Within DFT (r2SCAN), Al substituting for Ni at the coincidence interface of Si-terminated NiSi2(111) with Ti-terminated TiN(111) (A = 0.88 nm² per solute, coincidence lattice of 7:12 surface meshes, azimuthal rotation 10.9°, TiN strained by -2.8% and -2.8%) (remark: this method missed its lab check; an idealized interface, with no sites tried inside the TiN; the conductor would break within itself first) is found to have a Rice-Wang change in the work of separation per solute atom (negative if embrittling) (solute on the NiSi2 fracture surface) of 0.19 eV and a change in the work of separation per area (solute on the NiSi2 fracture surface) of 0.03 J/m².
the reaction of RhCl3 with HBr to form RhBrCl2 and HCl in the gas phase was studied in transition-state theory with Eckart tunneling on ωB97M-V//ωB97X-D3(BJ) (remark: this method missed its lab check on rates; a ground state's spin is unsure; overstated, as the saddle lies below the reactants), where its log10 of the rate constant in cm³ molecule⁻¹ s⁻¹ (100 °C, high-pressure limit) equals -10.5, its log10 of the rate constant in cm³ molecule⁻¹ s⁻¹ (200 °C, high-pressure limit) equals -11.0, its log10 of the rate constant in cm³ molecule⁻¹ s⁻¹ (300 °C, high-pressure limit) equals -11.3 and its log10 of the rate constant in cm³ molecule⁻¹ s⁻¹ (400 °C, high-pressure limit) equals -11.5.